{"formula": "bixbyite indium(III) oxide", "sg": "Ia3̄", "case": "indium-site vacancy next to titanium incorporated on the indium sublattice (V(In)–Ti(In)), charge -1, spin 1/2, on the In site with 6 O at a mean 2.18 Å and the In site with 6 O at a mean 2.19 Å, about C1 symmetry, nucleus: In with 6 O at 2.13 to 2.23 Å, 4.7 Å from the atom with the most spin", "xc": "r2SCAN on HSE06 geometries", "remark": "this charge is never the stable one; the isotropic part lacks core polarization", "¹¹⁵In isotropic hyperfine constant [MHz]": -26.3, "¹¹⁵In dipolar hyperfine coupling T (A∥ = A_iso + 2T) [MHz]": 1.01}
{"formula": "monoclinic InGaZnO₄ (IGZO)", "sg": "P2/m", "case": "oxygen-site vacancy next to nitrogen incorporated on the oxygen sublattice (V(O)–N(O)), Ga and Zn ordered in rows, charge 0, spin 1/2, on the O site with 2 Ga and 2 Zn at a mean 1.99 Å and the O site with 2 Ga and 2 Zn at a mean 2.03 Å, about C1 symmetry, nucleus: In with 6 O at 2.14 to 2.22 Å, 3.6 Å from the atom with the most spin", "xc": "HSE", "remark": "this charge is never the stable one; the isotropic part lacks core polarization", "¹¹⁵In isotropic hyperfine constant [MHz]": 68.2, "¹¹⁵In dipolar hyperfine coupling T (A∥ = A_iso + 2T) [MHz]": 1.85}